formula & space group & case & theory & remark & shortest Ni-Si distance (among the unstrained crystal's neighbours, at the highest stress) [Å] & longest Ni-Si distance (among the unstrained crystal's neighbours, at the highest stress) [Å] \\
\hline
NiSi & Pnma & structure type MnP, lattice parameters b < a < c, loaded normal to (010) under uniaxial strain conditions, zero lateral strain & r2SCAN & past the first instability in r2SCAN & 2.39 & 2.72 \\